formula, case, functional, remark, result
InGaZnO4 quenched into the amorphous state at 270 K ps⁻¹, "Ga atom (bonded to 4 O; 3.81 Å from the defect) at interstitial H (charge -1; as a hydroxyl; nearest metals Ga at 2.5 Å, Zn at 2.6 Å, Zn at 2.7 Å, In at 2.7 Å and Zn at 2.8 Å)", r2SCAN meta-GGA, "not checked against measurements; a learned potential made the glass; it may ionize in a larger cell; metals trap two of the electrons, and in HSE06 such forms are almost never as stable as charge +1; includes a lasting rearrangement of the glass; without the cell's charged background, about 0.2 eV higher per unit of positive charge; with the core hole its sign may differ", "initial-state chemical shift of the Ga 1s binding energy from its mean in the defect-free film 0.02 eV; ΔEB(Ga 1s, initial state) with respect to the same site in the defect-free cell -0.31 eV"
gas-phase reaction cyclo[C(CH3)(SiH3)CHCHCHCH] → cyclo[CH(CH3)CHCHCHCH] + SiH2, -, transition-state theory on ωB97M-V with Lindemann falloff, this method missed its lab check on main-group rates, base-10 logarithm of the reaction rate constant in s⁻¹ at 300 °C in N2 at 100 Pa -12.4
unsupported (-101) nanosheet comprising 8 cationic layers of m-HfO2 (P21/c), 1 NH3 adsorbed on each surface per 35 Å² cell, r2SCAN+rVV10, not checked against measurements; sensitive to the arrangement of H, mean Bader charge of the cations in cation layer 1 from the higher-vacuum-level face 2.61 e; mean Bader charge of the cations in cation layer 2 from the higher-vacuum-level face 2.65 e; mean Bader charge of the cations in cation layer 3 from the higher-vacuum-level face 2.65 e; mean Bader charge of the cations in cation layer 4 from the higher-vacuum-level face 2.65 e; mean Bader charge of the cations in cation layer 5 from the higher-vacuum-level face 2.65 e; mean Bader charge of the cations in cation layer 6 from the higher-vacuum-level face 2.65 e
the reaction MoH(NH2)Cp2* → MoHCp2* + NH2* on Mo/N-terminated β-Mo2N(001), -, harmonic transition-state theory on rev-vdW-DF2, this method missed its lab check on barriers, log10(kf/s⁻¹) at 200 °C 6.9; log10(kf/s⁻¹) at 300 °C 8.0; log10(kf/s⁻¹) at 400 °C 8.8; base-10 logarithm of the per-site reverse rate constant in s⁻¹ at 300 °C and unit coverages 7.1
zinc-blende SiGe, "B interstitial (B_i), an ordered alloy, charge -1, atom: Si with 1 B at 2.01 Å and 3 Ge at 2.40 to 2.45 Å, 2.0 Å from the defect", PBEsol ΔSCF on r2SCAN geometries, such values missed their lab check; one k-point can split like atoms by about 0.3 eV; the frozen core may make Si's shifts 10 to 20% too large, Si 2p core-level binding energy shift from the defect-free crystal -0.29 eV
bare C54-TiSi2(001), "reaction Hf(NEtMe)4 → C12H31HfN4* + H* (by C-H scission, with further changes of bonds; Hf(NEtMe)4 = tetrakis(ethylmethylamido)hafnium), 1.57 nm² cell", rev-vdW-DF2//r2SCAN+rVV10, r2SCAN+rVV10 missed its lab check on barriers; other bonds change too; the slab has a lower form, ETS − E(separated reactants) -1.93 eV
fcc Cu(111) junction with an Cl areal density of 12 × 10¹⁸ m⁻² between the two Cu leads, "stacking from bottom to top, close-packed rows parallel, leads aligned", RPBE, the same calculation in r2SCAN missed its lab check; an idealized interface; a small or negative work is unsure, W_sep (weakest cleavage plane) -0.02 J/m2
the gas-phase dissociative ionization e⁻ + MoCl4(OEt) → MoCl4⁺ + OEt + 2 e⁻, -, r2SCAN-D4//ωB97X-D3(BJ), not checked against measurements; a structure keeps a stray imaginary mode, thermochemical threshold at 0 K 10.93 eV
β-SiC, "H–vacancy complex (H_i–V_C), most favourable atomic arrangement for each defect charge", HSE06 hybrid DFT, not checked against measurements, "lowest eigenvalue of the elastic dipole tensor in charge state +1, with the Fermi level at the VBM (positive for lattice expansion) -7.9 eV; intermediate principal component of the defect elastic dipole in charge state +1, Fermi energy at the valence-band maximum, positive for a defect that expands the host -1.1 eV; largest principal value of the elastic dipole tensor in charge state +1 with the Fermi level at the VBM (positive for lattice expansion) 12.6 eV"
"Ca and Ta co-doped wurtzite GaN (25% and 12.5% of cation sites, respectively)", "fully relaxed, single Ga30Ca12Ta6N48 SQS", DFT-LDA, not checked against measurements, longitudinal acoustic velocity along c (open circuit) 5.26 km/s
SrHfO3 in its perovskite form, "(111) epilayer with -2% biaxial strain, sp. gr. P21/c, pseudocubic a ≤ b ≤ c", DFT-LDA, the same calculation in r2SCAN+rVV10 missed its lab check; r2SCAN+rVV10 missed a lab check of how strain shifts anatase's soft mode, frequency of the a-polarised soft phonon 135 cm⁻¹; soft-mode frequency ωs in the b direction 195 cm⁻¹; soft-mode frequency (E ∥ c) 195 cm⁻¹; Δε_soft/ε_ion along a 0.14; relative contribution of the soft mode to the lattice dielectric constant along b 0.23; fraction of the c-axis ionic permittivity due to the soft mode 0.23
Ta on the Co site at the Σ11 (113)[1-10] symmetric tilt grain boundary in fluorite CoSi2, one impurity atom per 0.94 nm², r2SCAN meta-GGA, not checked against measurements; the host has moments that may be an artifact; the fracture surfaces are metastable, "Δ(2γ_int) per solute atom in the Rice-Wang model, solute in the as-cleaved position (negative = embrittling) 0.53 eV; Δ(2γ_int), solute left at its as-cleaved site 0.09 J/m2; solute segregation energy to the free surface of CoSi2, substitutional bulk reference, no migration to another surface site after cleavage (negative favours segregation) -1.23 eV"
one Nb atom on free-standing monolayer h-BN with a six-atom hole (one ring) whose 6 rim atoms each carry one H, -, r2SCAN+rVV10, this method missed its lab check, "binding energy at the global-minimum site with respect to the free atom, positive if bound 1.32 eV; energy of the transition state for crossing the sheet, with the free atom as zero -0.81 eV; energy of the Nb atom at its global minimum site, bulk Nb as reference 5.45 eV; relative energy of the pass-through transition state (zero: Nb atom in its bulk) 5.95 eV; energy of the most strongly bound site measured from the adatom state on the pristine sheet -0.39 eV; relative energy of the pass-through transition state (zero: adatom on pristine sheet) 0.12 eV"
S substituting for Ni at the Σ5 (210)[001] symmetric tilt grain boundary in CsCl-type NiAl, one solute atom per 0.73 nm², DFT (PBEsol), not checked against measurements, "Δ(2γ_int) per solute atom in the Rice-Wang model, solute in the as-cleaved position (negative = embrittling) -2.38 eV"
B20 RhSi, "(110)-oriented single crystal, current in the (110) plane at 90° to [001], completely diffuse boundary scattering at the surfaces", r2SCAN + a Boltzmann size-effect model, not checked against measurements; its bulk resistivity comes from a calculation that missed its lab check; leaves out conduction by topological surface states, thin-film resistivity at 295 K and 5 nm thickness 133 μΩ·cm; thin-film resistivity at 295 K and 10 nm thickness 99.8 μΩ·cm; thin-film resistivity at 295 K and 20 nm thickness 81.8 μΩ·cm
breakdown of CH2NH already adsorbed on molybdenum (321) into CH2* and NH*, -, r2SCAN+rVV10//rev-vdW-DF2, not checked against measurements, ΔEr (each adsorbed species calculated separately) -0.91 eV